Crystal & Symmetry & System & Functional & Remark & Result \\
\hline
orthorhombic Ba1 Co1 Ga4 & Pmma & - & DFT-PBEsol & - & density of states within about 0.4 eV of the Fermi energy 0.463 states/eV per atom \\
Hf4Zr2FeAs2 & Amm2 & - & DFT-PBEsol & - & compression modulus 143 GPa \\
tetragonal Co1 Cu1 Ni4 & P4/mmm & - & DFT-PBEsol & - & C$_{13}$ 179.1 GPa; C$_{33}$ 300.3 GPa; C$_{44}$ 141.2 GPa; maximum atom-resolved spin moment 1.719 Bohr magnetons; ν$_{VRH}$ 0.302; longitudinal sound velocity v$_l$ (polycrystalline) 6.142 km s⁻¹ \\
trigonal Bi1 Cs2 F6 & P$\bar{3}$m1 & - & DFT (r2SCAN) & - & ΔH$_f$ -2.64 eV atom⁻¹ \\
trigonal Fr2 I6 Th1(0001) surface & P$\bar{3}$m1 & thickness t = 13.7 Å & r2SCAN+D3(BJ)-ATM & - & valence band maximum below the vacuum level 6.12 eV \\
B20 iron monosilicide(001) surface & - & thickness t = 8.8 Å & DFT-PBEsol & doubtful & specific surface energy 2.58 J/m2 \\
tetragonal Au1 P5 Sr8 & I$\bar{4}$ & neutral V$_{Sr}$ defect (site 1 of 2), supercell size: 28 atoms & LDA+SOC & - & total spin magnetic moment of the cell 0.085 Bohr magnetons; maximum atom-resolved spin moment 0.008 Bohr magnetons \\
orthorhombic Ba2 Bi3 Li1 O12 Sr2 & Fmmm & - & mBJ & - & CBM effective mass 0.46 m_e \\
BaMoO3 & R-3m & neutral O vacancy (site 2 of 2), 30-atom cell & DFT-PBEsol & doubtful & total spin magnetic moment of the cell 0.000 Bohr magnetons \\
monoclinic Al2 As7 Ga1 In4 & Cm & - & HISS & - & calculated width of the largest electronic gap close to E$_F$ 1.467 eV; calculated HOMO-LUMO gap 1.467 eV \\
monoclinic potassium hexabromoiridate(IV) & C2/m & (001) slab, thickness t = 17.8 Å & TM & - & density of states within about 0.2 eV of the Fermi energy 0.677 states/eV per atom; DOS spin polarization near E$_F$ -74.97 %; maximum atom-resolved spin moment 0.587 Bohr magnetons \\
CaCuSb & P63/mmc & (11-20) surface, 8.8 Å film & MACE-MPA-0 (machine-learned potential) & - & specific surface energy 0.84 J/m2 \\
tetragonal Al4 Ga1 Ir5 & P4/mmm & - & r2SCAN+D3(BJ)-ATM & - & density of states within about 0.4 eV of the Fermi energy 0.351 states/eV per atom \\
orthorhombic C3 Si12 Sn1 & Fmm2 & - & PET-MAD-S 1.6 (machine-learned potential) & - & ΔH$_f$ 0.29 eV atom⁻¹ \\
monoclinic Ga1 In1 La4 Rh4 & C2/m & - & SOGGA & doubtful: it includes the strain energy of another functional's geometry & ΔH$_f$ -0.67 eV atom⁻¹ \\
trigonal Ga1 In2 Te3 & P$\bar{3}$m1 & neutral Te$_{Ga}$ defect, supercell size: 24 atoms & DFT-PBEsol & doubtful & density of states within about 0.4 eV of the Fermi energy 0.435 states/eV per atom \\
palladium selenite & - & neutral Pd$_{Se}$ defect in a sheet, 40-atom host supercell, chemical potentials taken from the elemental phases & hybrid DFT (HSE06) & doubtful: it includes the strain energy of another functional's geometry & formation enthalpy 4.11 eV \\
triclinic Al2 As6 Ga3 In1 & P1 & neutral V$_{Al}$ defect, 36-atom host supercell, chemical potentials taken from the elemental phases & PET-OMAD-S (machine-learned potential) & - & formation enthalpy 3.33 eV \\
monoclinic C1 Nb1 V1 & C2/m & - & DFT (r2SCAN) & - & density of states within about 0.2 eV of the Fermi energy 0.464 states/eV per atom \\
rhombohedral V3 W1 Zr2 & R$\bar{3}$m & neutral Vac$_{Zr}$ defect, 24-atom host supercell, chemical potentials taken from the elemental phases & hybrid DFT (HSE06) & doubtful: it includes the strain energy of another functional's geometry & formation enthalpy 4.61 eV \\
monoclinic Ag2 Mg1 Pt5 & C2/m & neutral O$_{i}$ defect, supercell size: 32 atoms & DFT-PBEsol & - & density of states within about 0.4 eV of the Fermi energy 0.640 states/eV per atom \\
Sc3NiC4 & Immm & (100) surface, 8.5 Å film & DFT-PBEsol & - & specific surface energy 2.35 J/m2 \\
rhombohedral Ca1 Cu2 Si1(11$\bar{2}$0) surface & R$\bar{3}$m & thickness t = 6.1 Å & DFT-PBEsol & - & vacuum work function 4.18 eV \\
MgIrZn2 & I4/mmm & (100) surface, 5.7 Å film & HISS+SOC & - & vacuum work function 4.44 eV \\